CH3OH adsorbed on Ru(10-15) precovered with 2.2 tmm per nm², 1.35 nm² cell, tmm: trimethylenemethane; rev-vdW-DF2 (remark: this method missed its lab check on clean surfaces; the layer rearranges into a lower form than its reference; the layer has a lower arrangement that the search missed; the search may have missed a lower arrangement of the layer); binding energy to the surface (negative if bound) -0.80 eV; change in adsorption energy relative to the clean surface (positive = weaker binding) 0.22 eV